Within GGA-PBEsol, a neutral Ca-on-Rh antisite in Ca2Rh3P (R-3m) (24-atom cell) is found to have a mean density of states in a window of roughly ±0.4 eV centred on EF of 0.485 states/eV per atom.

A neutral Ni monovacancy (V_Ni) (5-fold site) in Sr2RhNi3Sb4 (P-4m2) (30-atom cell) was studied in vdW-DF-cx, where its mean density of states in a window of roughly ±0.4 eV centred on EF equals 0.634 states/eV per atom.

Cs2AgCuBr5Cl (I4mm) was studied in r²SCAN, where its formation enthalpy equals -1.24 eV/atom.

Within TM, a neutral Si-on-Ti antisite (Si_Ti) (site 2 of 4) in Ti4RuNi3Si4 (Pm) (24-atom cell, from the pure elements) (remark: doubtful: it includes the strain energy of another functional's geometry) is found to have a formation energy of 2.31 eV.

Nb substituting for vanadium (Nb_V) in VMo7 (R-3m) (1 in 4) was studied in HSE, where its mean density of states in a window of roughly ±0.4 eV centred on EF equals 0.412 states/eV per atom.

Within HSE, ZrCoZn4 (Pmma) is found to have a mean density of states in a window of roughly ±0.4 eV centred on EF of 0.331 states/eV per atom, a polycrystalline shear modulus in the Voigt-Reuss-Hill approximation of 52.80 GPa, a Hill Young's modulus EH of 136.9 GPa and a Poisson's ratio (Hill) of 0.296.

NbRuAu (Cmcm) was studied in r²SCAN, where its calculated bandgap energy equals 0.00 eV.

Within MS-PBEl, Zr5MnSb2 (I4/mcm) is found to have a mean density of states in a window of roughly ±0.4 eV centred on EF of 0.881 states/eV per atom, a spin polarization near the Fermi level of 17.88 % and a highest spin moment of any atom of 2.297 μB.